First-principles data

compound  symmetry  case  functional  remark  result
Cl3 I2 Na5  C2/m  (100) face, slab thickness = 6.1 Å  PBE  -  E_vac − E_VBM 5.73 eV
Ge1 Sb2 Se4  R3m  freestanding sheet, 1L  r2SCAN  doubtful: it includes the strain energy of another functional's geometry  E_form -0.21 eV/atom
Hf1 N2 Zr1  P3̄m1  Ta-for-Hf substitution (site 1 of 2), dopant: Ta, 16.7%  PBEsol  -  a-axis lattice constant 3.190 Å; c lattice constant 15.64 Å; mean distance between the dopant and its 6 nearest neighbours 2.210 Å; change in average atomic volume -0.693 %
marcasite FeS₂  -  (010) face, slab thickness = 5.4 Å  PBE  doubtful  average nearest-neighbor distance 2.176 Å; geometric slab thickness excluding atomic radii 4.094 Å; minimum atomic pair distance r_min 2.145 Å